Simulation summary

Formula & Symmetry & Theory & Remark & E$_{mix}$ (ref. BaBiO$_{3}$ and SrBiO$_{3}$, both C2/m) [meV/atom] \\
\hline
ordered Ba$_{0.5}$Sr$_{0.5}$BiO$_{3}$ & Cm & SCAN+rVV10 & doubtful: it includes the strain energy of another functional's geometry & 4.924 \\